First-principles data

Calculations on the (010) face of Sr<sub>3</sub>Al<sub>2</sub>Si<sub>2</sub> (strontium aluminum silicide) (space group Immm) (4.8 Å thick) with r2SCAN yield an E<sub>surf</sub> of 0.81 J/m2.
Calculations on the (100) face of SrPdAgAs<sub>2</sub> (strontium palladium silver arsenide) (space group P4/nmm) (8.8 Å thick) with MS-B86bl (remark: doubtful: it includes the strain energy of another functional's geometry) yield an E<sub>surf</sub> of 0.75 J/m2.
Calculations on the (100) surface of Sr2ScO3F (space group P4/nmm) (6.0 Å film) with r2SCAN+D3(BJ)-ATM (remark: doubtful: it includes the strain energy of another functional's geometry) yield an E<sub>surf</sub> of 1.06 J/m2.
Calculations on the (110) surface of TiCo2Sn (space group P4/mmm) (4.3 Å film) with PBEsol yield an E<sub>surf</sub> of 1.18 J/m2.
Calculations on the (110) face of Ti-Cu compound Ti<sub>3</sub>Cu (space group P4/mmm) (8.1 Å thick) with LDA (remark: doubtful: it includes the strain energy of another functional's geometry) yield an E<sub>surf</sub> of 2.13 J/m2.
With PET-OMat-S (machine-learned potential), we obtain for the (100) face of Sc-Ag compound ScAg<sub>8</sub> (space group I4/mmm) (8.6 Å thick) an E<sub>surf</sub> of 0.88 J/m2.
Calculations on the (001) surface of Au2Ag3In2 (space group C2/m) (13.1 Å film) with PBEsol yield an E<sub>surf</sub> of 0.87 J/m2.
With PBEsol, we obtain for the (010) surface of TaNbMo2 (space group Cmm2) (4.6 Å film) an E<sub>surf</sub> of 2.80 J/m2.
Calculations on the Ga<sub>4</sub>AlAs<sub>4</sub>Sb(11-20) surface (space group R3m) (4.1 Å thick) with optPBE-vdW (remark: doubtful: it includes the strain energy of another functional's geometry) yield an E<sub>surf</sub> of 0.53 J/m2.
With HSE06, we obtain for the (100) face of Nb-W-Mo compound NbW<sub>2</sub>Mo<sub>4</sub> (space group I4mm) (4.7 Å thick) (remark: doubtful: it includes the strain energy of another functional's geometry) an E<sub>surf</sub> of 3.95 J/m2.
Calculations on the NaIBr<sub>2</sub>(11-20) surface (space group P6<sub>3</sub>/mmc) (9.2 Å thick) with HSE06 yield an E<sub>surf</sub> of 0.08 J/m2.
With MACE-MPA-0 (machine-learned potential), we obtain for the (010) face of TiFeSi (titanium iron silicide) (space group Pnma) (3.9 Å thick) an E<sub>surf</sub> of 2.36 J/m2.
Calculations on the (110) face of Mg-Ta-Rh compound MgTaRh<sub>2</sub> (space group P4/mmm) (8.6 Å thick) with PBEsol+SOC yield an E<sub>surf</sub> of 2.00 J/m2.
With HSE06, we obtain for the (110) face of Sr-Rh-Au compound Sr<sub>8</sub>RhAu<sub>2</sub> (space group C2/m) (7.6 Å thick) (remark: doubtful: it includes the strain energy of another functional's geometry) an E<sub>surf</sub> of 0.44 J/m2.
With HSE06, we obtain for the α-RhBi<sub>2</sub>(010) surface (6.8 Å thick) (remark: doubtful: it includes the strain energy of another functional's geometry) an E<sub>surf</sub> of 0.77 J/m2.
Calculations on the (10-10) face of Ru-Co-Ni compound RuCoNi<sub>2</sub> (space group R-3m) (6.6 Å thick) with optPBE-vdW (remark: doubtful: it includes the strain energy of another functional's geometry) yield an E<sub>surf</sub> of 2.38 J/m2.